Computed values

- Ir(CH2CHCH2)(CO)2 adsorbed on Ir(211): optB88-vdW//rev-vdW-DF2 (remark: the same calculation in rev-vdW-DF2 missed its lab check) formation energy w.r.t. Ir(s) + CH4(g) + H2O(g) + H2(g) 2.88 eV
- C2 on F/Ru(0001) at an F precoverage of 11.8 atoms/nm², periodic surface cell of 1.02 square nanometres: optB88-vdW//rev-vdW-DF2 (remark: the same calculation in rev-vdW-DF2 missed its lab check on clean surfaces; the layer rearranges into a higher form than its reference, and a lower one may exist) E_f (vs. CH4(g), H2(g)) 5.26 eV, adsorption energy penalty vs. the clean surface (positive = weaker binding) 2.22 eV
- Cu(CH3C(O)CHC(CH2)O)(acac) adsorbed on Cu(111), acac: acetylacetonate: r²SCAN+rVV10//rev-vdW-DF2 (remark: the same calculation in rev-vdW-DF2 missed its lab check) formation energy w.r.t. Cu(s) + CH4(g) + H2O(g) + H2(g) 11.30 eV
- CHC on β-Mo2N(001) with both Mo and N atoms in the terminating layer: optB88-vdW//rev-vdW-DF2 (remark: the same calculation in rev-vdW-DF2 missed its lab check) E_f (vs. CH4(g), H2(g)) 2.12 eV
- substitutional chlorine impurity (Cl_O) in amorphous InGaZnO4, EF = EC, μ = ½E(Cl2) and ½E(O2), site with original d(O–Ga) = 1.82 Å, d(O–Zn) = 2.01 Å, d(O–In) = 2.11 Å: DFT (r2SCAN) (remark: a learned potential made the glass; not checked against measurements; one site in one model; the ion has left its site, so it's more like an interstitial near a neutral vacancy) E_form, charge state -1 2.97 eV
- CHCHCHCHCCH/Mo(111): optB88-vdW//rev-vdW-DF2 (remark: the same calculation in rev-vdW-DF2 missed its lab check) E_f (vs. CH4(g), H2(g)) 4.78 eV
- near-interfacial V_O in an amorphous HfO2/InGa3Zn2O8 bilayer, both layers amorphous, d = 2.5 Å from interface 1 into a-InGa3Zn2O8, first shell 2 Ga / 1 In, EF = EV (a-InGa3Zn2O8), μ ref. O2 molecule: DFT (r2SCAN) (remark: one site in one model; includes a wider rearrangement of the stack; a lower structure may be missing; not checked against measurements) E_form(q = +2) -0.38 eV
- adsorbed Al(acac)(CH3) on rhodium (211), acac: acetylacetonate: RPBE//rev-vdW-DF2 (remark: the same calculation in rev-vdW-DF2 missed its lab check) formation energy w.r.t. Al(s) + CH4(g) + H2O(g) + H2(g) 4.27 eV
- Co(CO)3 adsorbed on CoSi2(110) exposing both Co and Si atoms: RPBE//rev-vdW-DF2 (remark: the same calculation in rev-vdW-DF2 missed its lab check) formation energy w.r.t. Co(s) + CH4(g) + H2O(g) + H2(g) 4.67 eV
- CH3CCHCCH2 adsorbed on Al-terminated θ-CuAl2(001): RPBE//rev-vdW-DF2 (remark: the same calculation in rev-vdW-DF2 missed its lab check) E_f (vs. CH4(g), H2(g)) 5.76 eV
- O interstitial in amorphous In-Ga-O (In:Ga = 1:2), at a site where it rests at charge 0 as a peroxide ion, with O bonded to Ga at 2.01 Å, Ga at 2.10 Å, In at 2.45 Å, and O bonded to Ga at 1.94 Å, In at 2.33 Å, Fermi level at the conduction band minimum, against ½O2: HISS (remark: a learned potential made the glass; not checked against measurements, and a related check on crystals missed; a single hole may be bound too weakly; one site in one model) E_form, charge state -1 -0.21 eV
- O interstitial in amorphous In-Zn-O (In:Zn = 1:2), at a site where it rests at charge 0 as a peroxide ion, with O bonded to Zn at 1.97 Å, Zn at 2.08 Å, and O bonded to In at 2.13 Å, In at 2.23 Å, Zn at 2.42 Å, Fermi level at the conduction band minimum, against ½O2: HISS (remark: a learned potential made the glass; not checked against measurements, and a related check on crystals missed; a single hole may be bound too weakly; one site in one model) E_form, charge state -1 0.53 eV